DFT results

Calculations on ordered Sr<sub>0.5</sub>Ca<sub>0.5</sub>S<sub>3</sub> (P-4) with r2SCAN meta-GGA yield a volumetric mass density of 3.083 g/cm3, an average distance from each atom to its closest neighbor of 2.318 Å, a length of lattice vector a of 6.676 Å, a lattice parameter c of 3.868 Å, an average distance from Sr to its 12 nearest neighbors of 3.245 Å and an average distance from Ca to its 12 nearest neighbors of 3.176 Å. With DFT (PBEsol), we obtain for GaIn2BP4 (Pm) a V/N of 20 Å³/atom.